Computed values

Crystal	Space group	Case	Functional	Remark	Formation energy [eV/atom]	lab value
calcite-type FeCO3	-	ferromagnetically ordered	DFT (r2SCAN)	doubtful: it includes the strain energy of another functional's geometry	-1.41	FeCO3 (siderite, R-3c): formation enthalpy = -736.99 kJ/mol (298 K)
orthorhombic TaNbW2Se8	Cmmm, #65	-	DFT (PBE)	doubtful: it includes the strain energy of another functional's geometry	-0.33	-
tetragonal Hg2ZnS2Se	I-4m2, #119	-	PBE+D3(BJ)	-	-0.41	-
rhombohedral BaHgF2Cl2	R-3m, #166	-	SevenNet-l3i5 (machine-learned potential)	-	-1.93	-